- zircon-type hafnium orthosilicate, N–Ti defect pair (N_O–Ti_Hf), global-minimum configuration found for each charge state: r2SCAN meta-GGA (remark: the supercell may bias an open shell's anisotropy; not checked against measurements) slope of the defect formation energy versus biaxial strain in the (001) plane (tensile positive) for charge state 0 115 meV/%, strain derivative of the defect formation energy for uniaxial stress along [100] (tensile strain positive), charge state 0, minimum over defect orientations 40 meV/%, strain derivative of the defect formation energy for uniaxial stress along [100] (tensile strain positive), charge state 0, maximum over defect orientations 70 meV/%
- cubic diamond (carbon), Be–Ge defect pair (Be_C–Ge_C), charge -1, spin 1/2, about C3v symmetry, nucleus: C with 4 C at 1.54 to 1.56 Å, 4.22 Å from the atom with the most spin, mean of 3 alike: PBEsol on HSE06 geometries ¹³C Fermi contact term a 7.77 MHz, b(¹³C) (where A∥ = a + 2b) 0.57 MHz, local spin population from Voronoi analysis 0.005 electrons
- one carbon atom introduced into the amorphous W₄N structure, one cell, lowest-energy site, W neighbor distances 2.05, 2.06, 2.15, 2.17, 2.31, 2.36 Å: r2SCAN meta-GGA (remark: a most stable site has a host atom moved to another place, and a lower one may have been missed; a learned potential made the glass) vibration frequency of the softest of the three carbon modes in a static host 384 cm^-1, C local vibrational mode (LVM) frequency (middle of three, fixed host) 613 cm^-1, highest of the three normal-mode frequencies of carbon in a rigid host 764 cm^-1
- InAlP₂:Si (P-4m2, [Si] = 6.8×10²⁰ cm⁻³, 6.25% of Al sites), ordered alloy supercell, periodic charge-neutral doping, pristine r2SCAN lattice constants, SOC not included: LAK on r2SCAN geometries (remark: not checked against measurements) Fermi energy measured from the bottom of the conduction band for rigid filling of the undoped host bands with as many electrons 0.248 eV, rigid-band density of states at the Fermi level of the undoped host at the same electron concentration 5.2e+21 per eV per cm³
- zinc-blende cadmium(II) telluride (F-43m), As–P defect pair (As_Te–P_Te), charge state +2: r2SCAN meta-GGA (remark: such values missed their lab check, which had only other elements) initial-state Cd 3d core-level binding energy shift relative to the pristine crystal for an atom 2.4 Å from the defect center 0.69 eV, initial-state Cd 3d ΔBE referenced to the defect-free host (1 atom, distance to defect center 3.2 Å, algebraic minimum over 2 nonequivalent sites at that distance) 0.29 eV, Cd 3d BE(defective) − BE(pristine), initial state only, single atom, higher-valued of 2 kinds of site at 3.2 Å from the defect centre 0.41 eV, initial-state Te 3d core-level binding energy shift relative to the pristine crystal for an atom 3.5 Å from the defect center 0.77 eV, initial-state Cd 3d core-level binding energy shift relative to the pristine crystal for an atom 3.5 Å from the defect center 0.44 eV, initial-state Cd 3d core-level binding energy shift relative to the pristine crystal for an atom 3.6 Å from the defect center 0.67 eV
- baddeleyite-type hafnium dioxide, Al–Li defect pair (Al_Hf–Liᵢ), charge 0, atom: Al with 5 O at 1.82 to 2.01 Å and 1 Li at 2.37 Å, part of the defect: r2SCAN ΔSCF (remark: such values missed their lab check, which had only other elements) Al 2p core-level shift with respect to Al_Hf in the -1 charge state 0.07 eV, initial-state Al 2p binding-energy shift with respect to the Al_Hf defect with charge -1 0.10 eV, Al 2p XPS shift due to final-state effects (referenced to aluminum substituting for hafnium in the -1 charge state) -0.03 eV
- borosilicate glass (BSG) with 4 B atoms per 15 Si atoms (Si₃₀B₈O₇₂ cell), reaction Si-O + HCl → Si-Cl + H-O of one molecule with one Si-O bond, one typical bond, r = 1.61 Å, θ(Si–O–Si) = 144°, nearest neighbors of attacked Si: 4 O, of leaving O: 2 Si: PBE0-D3(BJ) on r2SCAN+rVV10 geometries (remark: the same calculation in r2SCAN+rVV10 missed its lab check on reaction energies; the glass is a bond-switching model) E(product) − E(empty glass) − E(free molecule) 0.85 eV
- Cl-terminated Si(001)-(2×1) with a subsurface P neighbour (one atom, just below the reaction site), reaction SiCl2(g) + Cl* → SiCl3* (insertion in a surface bond) at a surface Si atom, A = 2.36 nm² per surface cell: RPBE//r2SCAN+rVV10 (remark: not checked against measurements) forward barrier, highest climb from a minimum to a saddle point 0.84 eV, ΔE‡ measured from the infinitely separated reactants 1.00 eV, back-reaction barrier (largest minimum-to-saddle climb) 1.25 eV
- otherwise clean Si(001)-2×1, band of the Sn-H stretch of SnH bonded to three Si (one mode per cell) at the reacting site before the step H* + H* → H2(g) (at the two atoms of one dimer (Si-H and Sn-H)), 2.4 nm² cell: rev-vdW-DF2 ω_harm 1789 cm^-1
- β-phase Si₃N₄ (10-10) surface functionalized with NH₂ at 4.5 groups/nm² and NH at 4.5 groups/nm², etch step (*N)3SiF + HCl(g) → (*N)2SiClF + *NH (HCl breaking the Si-N back bond), simulation cell of 1.32 nm²: HSE06-D3(BJ)//r2SCAN+rVV10 (remark: not checked against measurements; a proton is already shared or passed in the adsorbed state) E_ads of the reactant (negative if bound) -1.38 eV
- Sc at the Σ3 (110) twist grain boundary in bcc Mo, substituting for Mo, 2.37 solute atoms per nm²: r2SCAN + Landauer transport (remark: this method missed its lab check on pure metals' clean boundaries; the solute hardly binds there; the solute's site lies off the boundary plane; the solute changed the boundary's structure; may not be converged) additional specific resistance due to the solute 0.21 fΩ m², RA 0.970 fΩ m², average electron reflection coefficient 52.9 %, G/A (Landauer) 0.5449 ×10¹⁵ S/m²
- Sn in the core of a Σ7 (0001) twist GB in hexagonal close-packed Ru, occupying Ru lattice sites, 0.75 solutes per nm²: r2SCAN meta-GGA smallest distance between an tin atom and any ruthenium atom 2.64 angstrom, Bader charge qB of the Sn impurity 0.57 e, additional expansion perpendicular to the boundary plane vs. the clean boundary 0.03 angstrom
- aluminum-doped HfO₂, antipolar orthorhombic phase (Pbca), 12.5% of cation sites doped, 3.12% of oxygen sites vacant as compensation, in-plane lattice fixed to the polar phase's (001) plane at 0% biaxial strain, most stable orientation of this phase, one Hf₂₈Al₄O₆₂ special quasirandom structure: r2SCAN+rVV10 V per cation 32.52 Å3, average biaxial film stress σf (compressive negative) 4.3 GPa
- gaseous Ni(CH2CHCH2)Cp, 10 Pa in N₂ carrier gas at 100 Pa: unimolecular rate theory on ωB97M(2)//PBE0-D3(BJ) (remark: the same calculation in ωB97M-V missed its lab check on main-group rates; the fastest channel needs a change of spin, so may be far slower) upper-limit log10 k_tot (k_tot in s⁻¹), single-step unimolecular dissociation, all channels, 100 °C -33.8, upper-limit log10 k_tot (k_tot in s⁻¹), single-step unimolecular dissociation, all channels, 200 °C -22.4, upper-limit log10 k_tot (k_tot in s⁻¹), single-step unimolecular dissociation, all channels, 300 °C -14.9, upper-limit log10 k_tot (k_tot in s⁻¹), single-step unimolecular dissociation, all channels, 400 °C -9.7
- C2/m β-Ga₂O₃ with 1.67% Ti substitution on the Ga sublattice (6.3×10²⁰ dopants/cm³), ordered neutral dopant array, site with 6 oxygen neighbours, undoped r2SCAN cell: r2SCAN meta-GGA (remark: not checked against measurements) mean lattice strain Δa/a on cell relaxation 0.085 %, relaxed-cell strain along a 0.056 %, εb, dopant-induced strain along b with the cell relaxed 0.136 %, lattice strain normal to a and b if the cell were freed 0.064 %, linear lattice dilation per unit dopant density 1.35 Å3, computed lattice-strain component of ΔEg upon doping -0.020 eV
- Si₃H₈* scission to SiH₃SiH₂SiH₂* + H* on Si-terminated IrSi (011) (axis convention b < a < c) precovered by 8.9 Cl nm⁻², in-plane cell area 1.57 nm²: RPBE//rev-vdW-DF2 (remark: the saddle has no imaginary mode on a rigid slab; DFT didn't follow the whole path; it binds differently on the clean surface; the clean surface's value is doubtful) transition-state energy relative to that on the clean surface, both referenced to the gas phase 1.01 eV